crystal & symmetry & case & theory & result & experimental value \\
\hline
Ruddlesden-Popper Al2La2SrO7 & I4/mmm & - & DFT (PBE) & density 5.97 g/cm³; energy above competing phases 19 meV/atom; cohesive energy 6.42 eV/atom & - \\
Zr2Li9N6 & C2 & - & DFT (r2SCAN) & density 2.90 g/cm³; energy above competing phases 97 meV/atom; cohesive energy 4.05 eV/atom; states at Fermi level 0.24 per eV per atom & - \\
Zn2Pt5Ni3 & Cmmm & - & DFT (r2SCAN) & density 15.75 g/cm³; energy above competing phases 16 meV/atom; cohesive energy 4.85 eV/atom; states at Fermi level 0.68 per eV per atom & - \\
V2Ti2LiO6 & C2/m & - & DFT (r2SCAN) & density 4.65 g/cm³; energy above competing phases 14 meV/atom; cohesive energy 6.20 eV/atom & - \\
Li6AsF3 & P4/nmm & - & DFT (r2SCAN) & density 2.40 g/cm³; energy above competing phases 117 meV/atom; cohesive energy 3.61 eV/atom & - \\
Al2CuCo & Fm-3m & - & DFT (r2SCAN) & density 6.02 g/cm³; energy above competing phases 64 meV/atom; cohesive energy 4.29 eV/atom; states at Fermi level 0.38 per eV per atom & - \\
LiSiBO4 & R3 & - & DFT (r2SCAN) & density 2.82 g/cm³; energy above competing phases 28 meV/atom; cohesive energy 6.14 eV/atom & - \\
alpha-Zr & - & - & DFT (r2SCAN) & density 6.45 g/cm³; energy above competing phases 12 meV/atom; cohesive energy 5.68 eV/atom; states at Fermi level 0.76 per eV per atom & density 6.49 g/cm³ (hexagonal), cohesive energy 6.34 eV per atom \\
InTi4C3 & P6_3/mmc & - & DFT (r2SCAN) & density 5.65 g/cm³; energy above competing phases 1 meV/atom; cohesive energy 6.41 eV/atom; states at Fermi level 0.26 per eV per atom & - \\
YGdF6 & P2_1/m & - & DFT (r2SCAN) & density 6.10 g/cm³; energy above competing phases 1 meV/atom; cohesive energy 6.12 eV/atom & - \\
TiS2I2 & C2/m & - & r²SCAN+rVV10 & density 4.21 g/cm³; cohesive energy 3.67 eV/atom & - \\
VKO3 & Pbcm & - & r²SCAN+rVV10 & density 3.02 g/cm³; energy above competing phases -21 meV/atom; cohesive energy 5.45 eV/atom & density 2.848 g/cm³ (orthorhombic, calculated from measured cell, X-ray density) \\
Rb2FeI4 & P21/m & - & r²SCAN+rVV10 & density 4.12 g/cm³; energy above competing phases 9 meV/atom; cohesive energy 2.89 eV/atom & - \\
Ba3GeSi2O9 & Cm & - & DFT (r2SCAN) & density 4.37 g/cm³; energy above competing phases 32 meV/atom; cohesive energy 5.95 eV/atom & - \\
CsTlPb2F6 & Fm-3m & - & DFT (PBE) & density 6.18 g/cm³; energy above competing phases 41 meV/atom; cohesive energy 3.83 eV/atom & - \\
ScPd3O4 & Pm-3n & - & DFT (r2SCAN) & density 7.52 g/cm³; energy above competing phases 310 meV/atom; cohesive energy 4.72 eV/atom; states at Fermi level 0.47 per eV per atom & - \\
Li3OsO4 & I4/mmm & - & DFT (r2SCAN) & density 6.71 g/cm³; energy above competing phases 83 meV/atom; cohesive energy 4.74 eV/atom & - \\
AlOs5Zr4 & P4/mmm & - & DFT (PBE) & density 13.16 g/cm³; energy above competing phases 17 meV/atom; cohesive energy 7.53 eV/atom; states at Fermi level 0.22 per eV per atom & - \\
PdV5 & P-3m1 & no spin & DFT (PBE) & density 7.31 g/cm³; cohesive energy 5.15 eV/atom; states at Fermi level 1.04 per eV per atom & - \\
CuMnSeAt & P3m1 & - & r²SCAN+rVV10 & density 6.43 g/cm³; energy above competing phases 65 meV/atom & - \\
RhRuMgH5 & P4mm & - & DFT (r2SCAN) & density 5.61 g/cm³; cohesive energy 3.22 eV/atom; states at Fermi level 0.215 per eV per atom & - \\
Mn3Y3LiGe2 & P-62m & - & DFT (r2SCAN) & density 5.29 g/cm³; cohesive energy 3.97 eV/atom; states at Fermi level 0.338 per eV per atom & - \\
orthorhombic NiBiO3 & Pnma & - & r²SCAN+U & density 9.09 g/cm³; energy above competing phases 53 meV/atom; states at Fermi level 0.42 per eV per atom & - \\
CrTlO2 & R-3m & - & DFT (r2SCAN) & density 9.10 g/cm³; energy above competing phases 109 meV/atom; cohesive energy 4.48 eV/atom; states at Fermi level 0.31 per eV per atom & - \\